| formula | symmetry | method | result |
|---|---|---|---|
| Ti₂MnIr₂ZnAl₂ | P4̄m2, #115 | r²SCAN | lightness in the CIE L*a*b* color space 78; redness (a*) -1; CIELAB b* -3; CIELAB chroma 3 |
| Tl₃U₃SnS₈ | R3̄m, #166 | r2SCAN+rVV10 | first-neighbor distance r(U–S) 2.72 Å; first-neighbor distance r(Sn–S) 2.86 Å; first-neighbor distance r(Tl–S) 3.21 Å |
| Ca₂Ni₃RhSb₄ | P4̄m2, #115 | r²SCAN | N(EF) with SOC 0.64 per eV per atom |
| Sr2RuH6 | Fm-3m | r²SCAN | average net Bader charge per Sr atom 1.51 e; average net Bader charge per Ru atom 0.05 e; average net Bader charge per H atom -0.51 e |
| ZnGaAlSe₄ | I4̄, #82 | r²SCAN | hydrostatic pressure coefficient of the energy gap 70.1 meV/GPa; calculated V(dE_g/dV) -3.23 eV; calculated direct-gap volume deformation potential aV -3.23 eV; incompressibility K 46.0 GPa |
| Cd(SH)Cl | Pmn2₁, #31 | r²SCAN | first-neighbor distance r(H–S) 1.35 Å; first-neighbor distance r(H–Cl) 2.52 Å; first-neighbor distance r(Cd–S) 2.64 Å |
| Pb(OH)I | Pnma | r²SCAN | energy offset between the first and second valence bands 0.00 eV |
| KErP2S7 | P21/c | r²SCAN | C46 1.9 GPa |
| Hf2Ru5B2Sb | P4/mbm | r²SCAN | reflectance at 450 nm 51 %; reflectance at 550 nm 48 %; reflectance at 633 nm 49 %; reflectance at 650 nm 49 % |
| Sr6Ga3O | Cmc21 | HSE06 | calculated bandgap 0.00 eV |
| USbS | P4/nmm, #129 | r²SCAN | atomic volume 24.7 Å3/atom |
| HgTcO₄Cl | C2/m, #12 | HSE06 | calculated minimum direct band gap 3.86 eV; calculated E_gap with SO coupling 3.66 eV; calculated direct band gap with SOC 3.82 eV |
| Ca₃Ir₄In₇ | C2/m, #12 | r²SCAN | ħω_p (intraband, unscreened) 3.65 eV; minimum unscreened plasma energy over polarizations 2.85 eV; lowest plasmon energy 12.35 eV; −Re(ε)/Im(ε) at a wavelength of 633 nm 0.35; opaque-surface solar absorptance α_sol 37 %; daylight transmission at 10 nm thickness 26 % |
| ZrPtSi | Pnma, #62 | HSE06 | calculated bandgap 0.00 eV |
| Sr2BiInO6 | Pn-3 | r²SCAN | avg. Bader vol. (Sr) 16.9 Å^3; avg. Bader vol. (Bi) 12.0 Å^3; avg. Bader vol. (In) 11.1 Å^3; avg. Bader vol. (O) 14.4 Å^3 |
| DyPd₂In | Fm3̄m, #225 | r²SCAN | volume-normalised absorption cross-section of a small spherical particle in water over 400–700 nm 33 μm²/μm³; volume-normalised absorption cross-section of a small spherical particle in water over 700–1350 nm 3.3 μm²/μm³ |
| Ca₂Mg₅Si₈O₂₂(OH)₂ | C2/m, #12 | r²SCAN | n-type DOS effective mass 0.49 mₑ; conduction-band effective DOS at 300 K 8.6e+18 cm⁻³; energy separation to the next conduction band 1.44 eV; mh 5.0 mₑ; hole density-of-states effective mass 7.3 mₑ; hole effective density of states (Nv) at 300 K 5e+20 cm⁻³ |
| TiFeRh₂ | P4/mmm, #123 | r²SCAN | first-neighbor distance r(Fe–Rh) 2.63 Å; first-neighbor distance r(Ti–Rh) 2.63 Å |
| K₃DySi₂O₇ | P6₃/mcm, #193 | r²SCAN | energy offset between the first and second valence bands 0.00 eV |
| LaFe₂AmO₆ | Pmn2₁, #31 | r2SCAN+U | magnitude of the spin contribution to the iron magnetic moment in the presence of SOC 3.91 μB; magnitude of the spin contribution to the americium magnetic moment in the presence of SOC 5.23 μB; net spin magnetic moment including spin–orbit interaction 5.83 μB per formula unit |
| NiScS₂ | P3m1, #156 | r²SCAN | magnitude of e²qQ/h at the Sc site 1.42 MHz; highest Sc NQR frequency 0.304 MHz |
| ScHfRu₂ | P4/mmm, #123 | r²SCAN | first-neighbor distance r(Hf–Ru) 2.78 Å; first-neighbor distance r(Sc–Ru) 2.78 Å |
| FrAu3S2 | P-3m1 | r2SCAN+rVV10 | average net Bader charge per Fr atom 0.84 e; average net Bader charge per Au atom 0.03 e; average net Bader charge per S atom -0.47 e |
| BaRh₂Sn | Pmmn, #59 | r²SCAN | Sn 5p orbital occupancy per atom 2.8; centre of gravity of the occupied Sn 5p states with respect to the Fermi energy -2.87 eV |
| PbVWO₆ | C2, #5 | r2SCAN+U | avg. Bader vol. (Pb) 21.6 Å^3; avg. Bader vol. (V) 6.9 Å^3; avg. Bader vol. (W) 8.6 Å^3; avg. Bader vol. (O) 14.3 Å^3 |
| Ru₅GaAl₄ | P4/mmm, #123 | r²SCAN | Fermi-level DOS projected onto Ru 4d orbitals (per eV per Ru atom) 1.35; Fermi-level DOS projected onto Ga 4s orbitals (per eV per Ga atom) 0.010; Fermi-level DOS projected onto Ga 4p orbitals (per eV per Ga atom) 0.13; Fermi-level DOS projected onto Al 3p orbitals (per eV per Al atom) 0.15 |
| Ag₂InGaTe₂Se₂ | C2, #5 | r2SCAN+rVV10 | energy offset between the first and second valence bands 0.02 eV |
| K₃HgNi₂F₉ | P3̄m1, #164 | r2SCAN+U | K 3p orbital occupancy per atom 6.0; DOS-weighted average of E − E_VBM over occupied K 3p states -11.05 eV; Hg 5d orbital occupancy per atom 9.9; DOS-weighted average of E − E_VBM over occupied Hg 5d states -4.09 eV; Ni 3d orbital occupancy per atom 8.1; DOS-weighted average of E − E_VBM over occupied Ni 3d states -1.59 eV |
| CuAl2O4 | Cm | r2SCAN+U | calculated minimum direct band gap 0.58 eV |
| Ba₂InO₃F | P4/nmm, #129 | r²SCAN | bulk modulus 91 GPa |
| CaMg₃Au₄ | P4/mmm, #123 | r²SCAN | Re εr at 633 nm wavelength -23; ε2 at 633 nm 14 |
| Bi2CdO2Se2 | P42/nmc | r²SCAN | E above hull 20 meV atom⁻¹; cohesive energy 3.29 eV atom⁻¹; crystal density 8.18 g cm⁻³; formation energy with SOC -0.819 eV atom⁻¹ |